| Formula | Symmetry | Functional | Result |
|---|---|---|---|
| orthorhombic Np2ClF6 | #71 | r2SCAN+U | states at the Fermi level per eV per atom of its element (Np 6d) 0.028; states at the Fermi level per eV per atom of its element (Np 5f) 2.33; states at the Fermi level per eV per atom of its element (Cl 3p) 0.11; states at the Fermi level per eV per atom of its element (F 2p) 0.036 |
| tetragonal Rh5CrMg4 | #123 | DFT-r2SCAN | states at the Fermi level 0.54 per eV per atom |